First-principles data

HCHO_ads → HCO_ads + H_ads on aluminum-terminated RuAl(100) was studied in r²SCAN+rVV10//rev-vdW-DF2 (remark: the same calculation in rev-vdW-DF2 missed its lab check), where its activation barrier from the adsorbed reactant equals 0.88 eV and its energy of the transition state relative to the gas-phase reactant equals -0.96 eV.

Within optB88-vdW//rev-vdW-DF2, the elementary step Mo((CH<sub>3</sub>)<sub>3</sub>CN)_ad → Mo_ad + (CH<sub>3</sub>)<sub>3</sub>CN_ad on silicon-terminated Mo<sub>5</sub>Si<sub>3</sub>(110) (remark: the same calculation in rev-vdW-DF2 missed its lab check; the saddle has no imaginary mode on a rigid slab) is found to have an activation barrier from the adsorbed reactant of 1.42 eV.

CH<sub>3</sub>Cl_ads → CH<sub>3</sub>_ads + Cl_ads on silicon-terminated CoSi<sub>2</sub>(111) was studied in RPBE//rev-vdW-DF2 (remark: the reactant is unbound in this method, so this means little), where its activation barrier from the adsorbed reactant equals 1.25 eV.

Within r²SCAN+rVV10//rev-vdW-DF2, the CH<sub>2</sub>NC* fragmentation step giving CH<sub>2</sub>* + CN* on a CoAl(110) slab with an Al/Co mixed termination (remark: the same calculation in rev-vdW-DF2 missed its lab check; the energy of spin polarization is rev-vdW-DF2's; the program warned about an electronic state; the barrier may be far too high, as the path may not begin at the reactant's lowest pose; the slab's lower magnetic state isn't used) is found to have an activation barrier from the adsorbed reactant of 0.57 eV.

Within r²SCAN+rVV10//rev-vdW-DF2, the reaction Al(CH3)3* → Al(CH3)2* + CH3* on Cu(111) (remark: the same calculation in rev-vdW-DF2 missed its lab check; only an estimate, as no saddle converged) is found to have an activation barrier from the adsorbed reactant of 0.21 eV and an energy of the transition state relative to the gas-phase reactant of -0.90 eV.

the reaction CH3NH2* → CH3NH* + H* on Si-terminated MnP-type RhSi(011) (axes b < a < c) was studied in optB88-vdW//rev-vdW-DF2 (remark: the same calculation in rev-vdW-DF2 missed its lab check), where its activation barrier from the adsorbed reactant equals 0.85 eV and its energy of the transition state relative to the gas-phase reactant equals -0.59 eV.

the decomposition of surface-bound AlH<sub>2</sub>(CH<sub>3</sub>O) to surface-bound AlH<sub>2</sub> and CH<sub>3</sub>O on aluminum-terminated Al<sub>3</sub>Ta(110) was studied in optB88-vdW//rev-vdW-DF2 (remark: the same calculation in rev-vdW-DF2 missed its lab check; the top lies below the separated reactants or products), where its activation barrier from the adsorbed reactant equals 0.49 eV and its energy of the transition state relative to the gas-phase reactant equals -1.97 eV.

CHCOH(a) → CCOH(a) + H(a) on the Ir(211) facet was studied in RPBE//rev-vdW-DF2, where its activation barrier from the adsorbed reactant equals 0.57 eV and its energy of the transition state relative to the gas-phase reactant equals -2.49 eV.

the reaction CH3NH2* → CH3* + NH2* on Ni-terminated δ-Ni2Si(100) (axes b < a < c) was studied in RPBE//rev-vdW-DF2, where its activation barrier from the adsorbed reactant equals 2.02 eV and its energy of the transition state relative to the gas-phase reactant equals 1.15 eV.

Within r²SCAN+rVV10//rev-vdW-DF2, formation of cyclo[CH<sub>2</sub>CH<sub>2</sub>CHCHCH]* and H* from cyclo[CH<sub>2</sub>CH<sub>2</sub>CH<sub>2</sub>CHCH]* on the IrAl(110) facet with Al/Ir termination (remark: the same calculation in rev-vdW-DF2 missed its lab check) is found to have an activation barrier from the adsorbed reactant of 0.79 eV and an energy of the transition state relative to the gas-phase reactant of -0.86 eV.

the reaction CH2C(O)CHC(CH2)O* → CH2C(O)CHC(CH)O* + H* on Rh(211) was studied in RPBE//rev-vdW-DF2, where its activation barrier from the adsorbed reactant equals 0.78 eV.

Within r²SCAN+rVV10//rev-vdW-DF2, the breakup of surface-bound CH<sub>3</sub>O into surface-bound HCHO and H fragments on (021)-oriented, Si-terminated C49 TiSi<sub>2</sub> (crystal axes chosen so that a < c < b) (remark: the same calculation in rev-vdW-DF2 missed its lab check) is found to have an activation barrier from the adsorbed reactant of 1.79 eV.

Within RPBE//rev-vdW-DF2, the reaction Ti(CH3CH(CH3)O)2N* → Ti(CH3CH(CH3)O)2* + N* on N/Ti-terminated TiN(100) is found to have an activation barrier from the adsorbed reactant of 2.80 eV.

Within optB88-vdW//rev-vdW-DF2, the reaction Hf(N(CH3)2)2N* → Hf(N(CH3)2)2* + N* on Hf/N-terminated HfN(100) (remark: the same calculation in rev-vdW-DF2 missed its lab check; the program warned about an electronic state) is found to have an activation barrier from the adsorbed reactant of 3.09 eV.

SiH<sub>2</sub>OH(a) → SiHOH(a) + H(a) on the Mo(321) facet was studied in optB88-vdW//rev-vdW-DF2 (remark: the same calculation in rev-vdW-DF2 missed its lab check), where its activation barrier from the adsorbed reactant equals 0.09 eV.

the decomposition of surface-bound SiClOCH<sub>3</sub> to surface-bound CH<sub>3</sub>O and SiCl on silicon-terminated TaSi<sub>2</sub>(10-12) was studied in optB88-vdW//rev-vdW-DF2 (remark: the same calculation in rev-vdW-DF2 missed its lab check), where its activation barrier from the adsorbed reactant equals 0.05 eV.